Calculated properties

Within PBEsol ΔSCF on HSE06 geometries, a Si atom (bonded to 4 Si at 2.35 to 2.36 Å; 8.6 Å into the Si from the interface) in a stack of SiO2 on (111) silicon (model 2) (remark: atoms' shifts narrowly missed their lab check; one small model of the interface; the frozen core made Si's shifts 12% too large in test molecules) is found to have a silicon 2p binding energy minus its average over the interior of the Si layer of 0.00 eV, a Si 2p XPS shift (initial-state part, referenced to the average peak position inside the Si) of 0.00 eV and a Si 2p binding-energy shift due to final-state effects (reference: average line inside the silicon) of 0.00 eV.